First-principles data

We ran HSE on Ge incorporated on the Si sublattice neighboring a Cu interstitial defect (Ge_Si–Cuᵢ) in α-quartz silica (No. 154) (charge 0, spin 1/2, about C1 symmetry, nucleus: Cu with 2 O at 1.93 to 1.98 Å and 1 Ge at 2.33 Å, part of the defect and with the most spin) (remark: transition-metal guests' couplings missed their lab check; this charge is never the stable one; much of the isotropic part may be the PAW potential's error; the orbital term is left out, and may be large) and found that its isotropic hyperfine coupling constant a_iso for ⁶³Cu is 158 MHz.

When an F atom (bonded to B, and to Zr of the surface; accepting an H bond from O; one of 2 alike) of intact adsorbed BF3 on hydroxylated m-ZrO₂(-111) at a bridging OH coverage of 4.5 nm⁻² (coverage 0.75 per nm²) is calculated with HSE06 ΔSCF on r2SCAN+rVV10 geometries (remark: its lab check passed, but had no case like this; a bond of the surface opens), the EB(F 1s) (adsorbate-free surface E_vac = 0, calibrated to one experimental line) is 691.08 eV.

When GaEt3 adsorbed on bare monoclinic HfO2(001) (coverage 0.95 per nm², intact) is calculated with RPBE-D3//r2SCAN+rVV10 (remark: not checked against measurements; the surface is metastable, as it has a lower form), the binding energy to the surface (negative if bound) is -1.37 eV.

When an O vacancy near the interface of HfO2/SiO2 on Si(001) (model 2) (0.6 Å into the amorphous SiO2 from interface 3, the second interface of SiO2 with HfO2, at a site bonded to 1 Hf + 1 Si) is calculated with HSE (remark: one site in one model; a nearby site is lower; a lower state of another sort isn't counted; this method missed its lab check), the effective correlation energy U_eff at charge state +1 is -0.03 eV.

We ran LC-ωPBE-D3(BJ)/SMD//B3LYP-D4 with no outer waters and a literature proton hydration energy on the aqueous equilibrium [Ba(C2H5O7P2)(H2O)6]⁻ ⇌ [Ba(C2H4O7P2)(H2O)4]²⁻ + 2 H2O + H⁺ (ligand, in any protonation state: 1-hydroxyethane-1,1-diphosphonate) (remark: the same calculation in ωB97M-V/SMD missed its lab check; the method's mean absolute error on like measurements is 4.1 log units) and found that its −log Ka at 25 °C is 13.2.

We ran rev-vdW-DF2 on zinc replacing one host atom in the outermost plane of the ruthenium (10-11) surface and found that its h_Zn above the clean-surface top atomic plane is 0.22 Å, its off-center displacement of Zn is 0.24 Å, its nearest-neighbor Zn–Ru distance is 2.66 Å, its Zn Bader charge is 0.20 e and its Δr_max (host atoms) is 0.06 Å.

We ran r²SCAN on vacancy-assisted Pd migration in cubic tungsten (No. 223) (on W's site, paired with a vacancy of W) and found that its Q_Bader(Pd), lowest-energy state is -1.04 e, its magnetic moment of the palladium atom in the minimum-energy configuration is 0 μB, its defect-induced volume change upon relaxation, lowest-energy state is -8.4 Å³ and its minimum Pd-W distance in the ground state is 2.78 Å.

We ran r2SCAN on HSE06 geometries on La on Al's site next to interstitial Cu in alpha-Al2O3 (R-3c) (charge 0, spin 1/2, about C1 symmetry, nucleus: La with 9 O at 2.15 to 2.95 Å, part of the defect, 2.78 Å from the atom with the most spin) (remark: this charge is never the stable one) and found that its spin-up minus spin-down electron count in the atom's Voronoi cell is 0.098 electrons.

We ran r²SCAN on the P primary knock-on atom (PKA) in cubic indium phosphide (No. 216) (bonded to 4 In, 144-atom cell at 0 K, kicked about 3° off [100], 52° from pointing at a bonded neighbour, on a line that passes 1.9 Å from the In atom 4.5 Å ahead, one trajectory after a recoil of 10.9 eV) (remark: not checked against measurements) and found that its maximum potential energy along the trajectory relative to the perfect crystal is 9.23 eV.

We ran r²SCAN on B incorporated on the Ga sublattice neighboring Fe incorporated on the Ga sublattice (BGa–FeGa) in hexagonal gallium nitride (net spin 5 μB at charge 0 and 4 μB at charge -1) (remark: such energies were too low in their lab check) and found that its E_opt (vertical), electron photoionization to the conduction band from charge -1 is 0.52 eV and its photon energy of vertical emission on hole capture at charge -1, if radiative is 1.84 eV.

We ran r2SCAN+rVV10 on Zn-Hf co-doped wurtzite AlN with 8.33% Zn and 8.33% Hf on the cation sites ((0001) film at -1% biaxial strain, one quasi-random Al40Zn4Hf4N48 cell, uniform polarization reversal through the layered hexagonal structure) (remark: this method missed its lab check; real films switch at far lower fields) and found that its Ec,int from the path's maximum slope, forward direction is 35.5 MV/cm and its intrinsic Ec from the steepest slope of the path (backward) is 35.5 MV/cm.

When an O atom (bonded to 4 Hf at 2.05 to 2.30 Å; 2.5 Å from the defect's centre; 3.4 Å into the amorphous HfO2 from the interface) at an O vacancy (charge +2; 2.7 Å into the amorphous HfO2 from the interface) in a stack of HfO₂/Si(001) interface is calculated with r2SCAN ΔSCF on HSE06 geometries (remark: atoms' shifts narrowly missed their lab check; one small model of the interface; includes a wider rearrangement of the stack; atoms move off their sites), the O 1s core-electron binding energy shift (ΔCEBE), zeroed at the interior average of the amorphous HfO₂ film without the defect is 0.44 eV.